Computed values

orthorhombic potassium diiodoargentate (Cmc21) / an optimally tuned hybrid with spin-orbit coupling / theoretical E_gap 4.54 eV
GdNi3B2 (P6/mmm) / r2SCAN / theoretical E_gap 0.00 eV
tetragonal BaAg2Bi2 (P4/nmm) / r²SCAN+rVV10 / theoretical E_gap 0.00 eV
RbSbF6 (R-3) / r2SCAN / theoretical E_gap 6.27 eV
YMgCCl (P-3m1) / HSE06+D3 / theoretical E_gap 2.70 eV
triclinic CsSb3O4I2 (P1) / HSE06 / theoretical E_gap 2.96 eV
triclinic WSeBr4 (P-1) / r²SCAN+rVV10 / theoretical E_gap 1.34 eV
orthorhombic Ga(NH2)F2 (Amm2) / HSE06+D3 / theoretical E_gap 6.44 eV